{"formula": "H2O2 + SiF(OH)2(NHSiH3) → SiH3(NH2) + SiF(OH)2(OOH) (in water)", "case": "solutes in molecular (undissociated) form, 1 M in pure water, implicit solvation only", "xc": "r2SCAN-D4/SMD//B3LYP-D4", "remark": "checked against only a few measurements", "reaction Gibbs energy ΔrG at 25 °C [kJ/mol]": -11.1}
{"formula": "process H2O2 + Ta(O)(OH)2(NHTa(O)(OH)2) → Ta(O)(OH)2(NH2) + Ta(O)(OH)2(OOH) in the aqueous phase", "case": "solutes in molecular (undissociated) form, 1 M in pure water, implicit solvation only", "xc": "r2SCAN-D4/SMD//B3LYP-D4", "remark": "checked against only a few measurements", "reaction Gibbs energy ΔrG at 25 °C [kJ/mol]": -38.4}
{"formula": "Si(OH)3(SiH2CH3) + H2O2 → Si(OH)3(OSiH2CH3) + H2O (in water)", "case": "solutes in molecular (undissociated) form, 1 M in pure water, implicit solvation only", "xc": "ωB97M-V/C-PCM//B3LYP-D4", "remark": "checked against only a few measurements", "reaction Gibbs energy ΔrG at 25 °C [kJ/mol]": -561.1}
{"formula": "HCl + Sn(OH)3(NHSnF3) → SnF3Cl + Sn(OH)3(NH2) (in water)", "case": "solutes in molecular (undissociated) form, 1 M in pure water, implicit solvation only", "xc": "r2SCAN-D4/SMD//B3LYP-D4", "remark": "checked against only a few measurements", "reaction Gibbs energy ΔrG at 25 °C [kJ/mol]": -51.1}